DFT results

monoclinic SiAs (C2/m) | rev-vdW-DF2 | volume: 23 Å³/atom
MgRh5 (P-62m) | r2SCAN meta-GGA | density: 10.60 g/cm³ | mean distance to the nearest neighbour: 2.691 Å | lattice constant a: 4.718 Å | lattice constant c: 4.381 Å | mean distance from the Rh site to its 12 nearest neighbours: 2.708 Å